Calculated properties

When an AbC BaC-stacked antiparallel heterobilayer of MgCl2 on PtS2 (sites lettered from the bottom, anions in capitals, strained to a common lattice) is calculated with r2SCAN+rVV10 (remark: not checked against measurements), the calculated energy gap is 2.0 eV.
When CH3CH2I on MeCp-covered Ru(0001) (MeCp coverage 1.9 nm⁻²) (1.59 nm² cell) is calculated with RPBE//rev-vdW-DF2 (remark: the same calculation in rev-vdW-DF2 missed its lab check on clean surfaces; the clean surface's cell may differ in width), the ΔE_ads relative to the clean surface (positive = weaker adsorption) is 0.30 eV.
We ran DD-PBE0 on r2SCAN geometries on Ru interstitial in a-GeSe (mean over cells' lowest sites) (remark: not checked against measurements; a learned potential made the glass; charge or spin leaves the guest in some cells; an electronic state is unsure) and found that its (4+/3+) charge transition level above the VBM is 0.04 eV, its (3+/2+) charge transition level above the VBM is 0.05 eV and its acceptor ionization energy (0/−) is 0.89 eV.
When the gas-phase dissociative electron attachment e⁻ + Nb(O)H(OiPr)2 → Nb(O)H(OiPr)⁻ + OiPr is calculated with r2SCAN-D4//ωB97X-D3(BJ) (remark: not checked against measurements; a ground state's spin is unsure), the thermochemical threshold at 0 K is 3.74 eV.
When a C atom (in C4H10N; bonded to 2 H, N and C; one of 2 alike) of the adsorbed product of the step Ta(NtBu)(NEt2)3 → Ta(NtBu)(NEt2)2* + NEt2* on bare TiN(100) (coverage 0.86 per nm²) is calculated with r2SCAN ΔSCF on r2SCAN+rVV10 geometries (remark: its lab check passed, but had no case like this; the product may have lower forms; the hole is probably overscreened in this small cell), the C 1s binding energy (referenced to the Fermi level, calibrated to one measured line) is 286.38 eV.
We ran r2SCAN ΔSCF on r2SCAN+rVV10 geometries on a surface O atom (bonded to Ti, and to Al of the adsorbate; 0.2 Å below the adsorbate-free surface's top heavy atom) beside the adsorbed product of the step O-H* + AlCl3 → O-AlCl2* + HCl on hydroxylated anatase TiO2(001), with 4.7 terminal OH per nm² (coverage 0.78 per nm²) (remark: its lab check passed, but had no case like this; the real surface's full reconstruction is left out; the product may have lower forms) and found that its E_B(O 1s) (adsorbate-free surface E_vac = 0, calibrated to one experimental line) is 535.66 eV, its XPS chemical shift of O 1s from the substrate component is 0.01 eV, its O 1s XPS shift due to initial-state effects, measured from the substrate's own peak is -0.68 eV and its final-state contribution to the O 1s core-level shift relative to the substrate peak is 0.69 eV.
We ran HSE06 on r2SCAN geometries on As substituting for In at the In core of a 30° Shockley partial in cubic InP (space group F-43m) (Burgers vector 1/6⟨112⟩, line along ⟨110⟩, glide plane (111), core structure: glide set, with its core atoms paired along the line, one defect per 16.7 Å of line) (remark: not checked against measurements) and found that its ground-state charge of the core-segregated defect, Fermi level 65% of the gap above the valence band edge is 2 e, its lowest-formation-energy charge state in the bulk crystal, E_F − E_V = 65% of E_g is 1 e, its charge transition level ε(+2/+1) in the bulk, relative to the VBM is 0.63 eV and its charge transition level ε(+1/0) in the bulk, relative to the VBM is 0.91 eV.
When a N dopant on an O site in rhombohedral LaAlO3 (space group R-3c) (net spin 1 μB at charge 0 and 0 μB at charge -1) is calculated with DFT-HSE06, the offset ΔQ of the potential energy curve minima for charge states 0 and -1 is 2.59 amu^½ Å and the maximum ionic displacement between the 0 and -1 charge states is 0.12 angstrom.
We ran DFT-r2SCAN on a Zn atom (neighbours O at 1.94, 2.02, 2.06 and 2.10 Å; nearest metal Zn at 2.93 Å; 4.0 Å from the defect) at an O vacancy holding one H (charge 0; as H on metal; the missing O was bonded to 2 In and 2 Zn; nearest metals Zn at 1.8 Å, Zn at 2.1 Å, In at 2.5 Å, In at 2.8 Å and In at 3.1 Å) in In-Zn-O in the amorphous phase (In:Zn at. ratio 2:1) (remark: a learned potential made the glass; it may ionize in a larger cell; this form is never the stable one in HSE06) and found that its s-orbital spin population in the atom's PAW sphere is 0.007 electrons, its n_p↑ − n_p↓ within the atomic PAW sphere is 0.013 electrons and its n_d↑ − n_d↓ in the atom's PAW sphere is 0.011 electrons.
When a C atom (in C6H17HfN2; bonded to 3 H and N; 3.2 Å above the adsorbate-free surface's top heavy atom) of the adsorbed product of the step O-Hf(NEtMe)3* + H2 → O-HfH(NEtMe)2* + HNEtMe (earlier: Hf(NEtMe)4 binds at O-H and loses NEtMe as HNEtMe) on (101) surface of α-cristobalite SiO2 with a single-silanol density of 4.9 nm⁻² (coverage 0.61 per nm²) is calculated with HSE06 ΔSCF on r2SCAN+rVV10 geometries (remark: not checked against measurements; the product may have lower forms), the C 1s CLS referenced to C bonded to 3 H and N in free Hf(NMeEt)4, average of 4 like atoms is 0.39 eV.
When a Cd dopant on a Zr site in monoclinic ZrO2 (charge -1, spin 1/2, about C1 symmetry, nucleus: O with 2 Zr at 1.99 to 2.06 Å and 1 Cd at 2.16 Å, 2.77 Å from the atom with the most spin) is calculated with DFT-HSE06 (remark: this charge is never the stable one), the smallest-magnitude principal value of the ¹⁷O hyperfine tensor is -4.48 MHz, the ¹⁷O A-tensor eigenvalue of intermediate magnitude is -4.61 MHz, the ¹⁷O principal hyperfine coupling constant (largest in magnitude) is -23.4 MHz and the core correction A_1c to the ¹⁷O Fermi-contact hyperfine coupling is 5.28 MHz.
We ran rev-vdW-DF2 on the sulfur atom adsorbed on the Si termination of PtSi(011) (axes b < a < c, 1.3 S atoms/nm², most stable site) and found that its maximum atomic displacement d_max in the host is 0.07 angstrom and its lattice distortion energy of the host is 0.05 eV.
When gaseous CBr2 (name: dibromomethylene) is calculated with G0W0@ωB97X-D3(BJ)//ωB97X-D3(BJ) (remark: not checked against measurements), the IE of occupied level 8, numbered from the top with degenerate levels merged is 24.9 eV and the IE of occupied level 9, numbered from the top with degenerate levels merged is 26.9 eV.
We ran r2SCAN ΔSCF on r2SCAN+rVV10 geometries on a C atom (bonded to 3 H and C) of intact adsorbed EtOH on bare β-Si3N4(10-10) (coverage 0.76 per nm²) (remark: not checked against measurements; a bond of the surface opens) and found that its core-level C 1s binding-energy shift relative to C bonded to 3 H and C in gaseous EtOH is 0.57 eV, its initial-state part of the C 1s shift (relative to C bonded to 3 H and C in gaseous EtOH) is 1.72 eV and its final-state (screening) part of the C 1s shift (relative to C bonded to 3 H and C in gaseous EtOH) is -1.15 eV.
We ran DFT-r2SCAN on the recoil ejection of H from the surface of H-modified Si(100) (13.5 H atoms/nm² added to the clean p(2×2) buckled-dimer surface) (kick along the outward normal to the H atom, which has 1 H-Si bond to the surface and is outermost, 1.18 nm² cell at 0 K) (remark: this method missed its lab check on differences between elements' cohesive energies) and found that its single-point removal energy of neutral H with no geometry optimization is 3.83 eV.
We ran rev-vdW-DF2 on the loss of the acac ligand from Ir(acac)* to give Ir* and acac* on Ir(100) (acac: acetylacetonate) (remark: this method missed its lab check; no saddle was found on the path) and found that its ΔE_max of the proposed path vs. adsorbed reactant is 0.81 eV.
We ran HSE06 on r2SCAN geometries on the recoil ejection of Zn from the surface of wurtzite ZnO(10-10), initially bare, with O replaced by 2 Cl at 1.5 per nm² (kick along the outward normal to the Zn atom, which has 2 Zn-O and 2 Zn-Cl bonds to the surface and lies 2.85 Å below the highest atom, 1.34 nm² cell at 0 K) (remark: not checked against measurements) and found that its single-point removal energy of neutral Zn with no geometry optimization is 7.69 eV.
When a Zn atom (neighbours O at 1.97, 1.98 and 1.99 Å; H at 1.66 Å; nearest metal Zn at 2.80 Å; 1.66 Å from the defect) at interstitial H (charge -1; as H on metal; nearest metals Zn at 1.7 Å, Zn at 1.7 Å, Zn at 2.9 Å, Zn at 3.1 Å and Zn at 3.2 Å) in In-Zn-O in the amorphous phase (In:Zn at. ratio 1:5) is calculated with DFT-r2SCAN (remark: not checked against measurements; a learned potential made the glass; usually not the lowest form at this charge; without the cell's charged background, about 0.2 eV higher per unit of positive charge; with the core hole its sign may differ), the initial-state zinc 1s core-electron binding energy minus its mean value in the film without defects is 0.28 eV and the initial-state Zn 1s core-level binding energy shift relative to the same atom in the defect-free structure is 0.14 eV.
When a Br dopant on an O site in monoclinic HfO2 (space group P21/c) (charge 0, spin 1/2, on the O site with 3 Hf at a mean 2.08 Å, about C1 symmetry, nucleus: Hf with 7 O at 2.05 to 2.24 Å, 3.47 Å from the atom with the most spin) is calculated with DFT-HSE06 (remark: hardly checked against measurements for such a metal; the orbital term is left out, and may be large; the isotropic part lacks core polarization), the ¹⁷⁷Hf Fermi contact hyperfine interaction is 8.88 MHz and the dipolar ¹⁷⁷Hf hyperfine coupling constant T (A∥ = a_iso + 2T) is -0.34 MHz.
When a Ga atom (neighbours O at 1.82, 1.82, 1.82 and 1.91 Å; nearest metal Zn at 3.04 Å; 2.25 Å from the defect) at an O vacancy (charge +2; the missing O was bonded to 2 In, 1 Ga and 1 Zn; nearest metals In at 2.1 Å, Ga at 2.2 Å, In at 2.3 Å, Zn at 2.6 Å and In at 3.2 Å) in amorphous indium gallium zinc oxide with an atomic ratio of In:Ga:Zn = 2:3:1 is calculated with HSE06 on r2SCAN geometries (remark: such values missed their lab check; a learned potential made the glass; the sign means little, as η is near 1), the NQCC C_Q for Ga-71 is 23.8 MHz and the quadrupolar asymmetry is 0.97.
We ran transition-state theory with Eckart tunneling on PBE0-D3(BJ)//ωB97X-D3(BJ) on the gas-phase reaction of CpMo(CO)2(allyl) with SiH(CH3)3 to give CpMo(CO)2H and Si(CH2CHCH2)(CH3)3 (remark: not checked against measurements) and found that its decadic logarithm of the reaction rate constant in cm³ per molecule per second at 100 °C in the high-pressure limit is -39.9, its decadic logarithm of the reaction rate constant in cm³ per molecule per second at 200 °C in the high-pressure limit is -34.8, its decadic logarithm of the reaction rate constant in cm³ per molecule per second at 300 °C in the high-pressure limit is -31.4 and its decadic logarithm of the reaction rate constant in cm³ per molecule per second at 400 °C in the high-pressure limit is -29.0.
When an ordered monolayer of the phosphonic acid C12H24F3O3P (R-PO(OH)2 → RPO3H* + H*, R = 12,12,12-trifluorododecyl, H* on a surface anion) on clean AlN(10-10) surface (3.24 molecules per nm², 1 per cell) is calculated with rev-vdW-DF2 (remark: this kind of calculation missed its lab check; such changes were mostly too negative; protons moved, so the layer isn't quite the equation's product), the work function shift relative to the uncoated surface, from the vacuum potential step in the absence of band bending is 1.50 eV.
We ran DFT-PBEsol on the band of the antisymmetric La-O stretch of O bonded to Hf and three La (one mode per cell) at the reacting site after the step O-HfCl3* + H2O → O-HfCl2(OH)* + HCl (earlier: HfCl4 binds at O-H and loses Cl as HCl) on hydroxyl-terminated hexagonal La2O3(0001) with a surface OH density of 10.0 nm⁻² (1.2 nm² cell) (remark: one of several forms of this termination; the product may have lower forms) and found that its average length of the bonds undergoing the stretching vibration is 2.472 angstrom.
When rock-salt Al0.75Sc0.25N co-doped with 8.33 at.% Mg and 8.33 at.% Zr (cation basis) (stress-free, one quasi-random Al28Sc12Zr4Mg4N48 cell) is calculated with r2SCAN+rVV10, the effective coordination number of Al is 5.8, the mean bond length at Al sites is 2.073 angstrom, the effective coordination number of Sc is 5.9, the mean bond length at Sc sites is 2.173 angstrom, the effective coordination number of Mg is 5.9 and the mean bond length at Mg sites is 2.184 angstrom.